Ag9 Ga1 Ru10 Sc10 Zr5 (I4, tetragonal) | PBEsol | density ρ 8.24 g/cc | energy above the lowest-energy combination of other phases 19 meV atom⁻¹ | density of states at the Fermi energy 0.34 per eV per atom
F6 Ge1 Yb1 (R-3, rhombohedral) | r2SCAN | ΔEf -3.2 eV atom⁻¹
Fe3RhPtGa intermetallic (Imm2, orthorhombic) | r2SCAN | ΔEf -0.3 eV atom⁻¹
LaNd6BiO12 (lanthanum neodymium bismuth oxide) (R-3, rhombohedral) | r2SCAN+rVV10 | density ρ 6.76 g/cc | energy above the lowest-energy combination of other phases 63 meV atom⁻¹
Ti4Co7Ge4 (titanium cobalt germanide) (Fd-3m, cubic) | r2SCAN | atomic volume 13 Å3/atom
RbPaO3 (rubidium protactinium oxide) (Pm-3m, cubic) | r2SCAN+rVV10 | computed lowest direct bandgap 3.60 eV
CaSn intermetallic (Cmcm, orthorhombic), (010) slab | r2SCAN | E_vac − EF 2.4 eV
K2P3 (potassium phosphide) (Fmmm, orthorhombic) | r2SCAN+rVV10 | ΔEf -0.6 eV atom⁻¹